rhombohedral Bi₂NiGeO₆ (space group R3, No. 146) / r²SCAN+U / mean combined spin moment of each Ni atom and the polarization it induces: 2 μ_B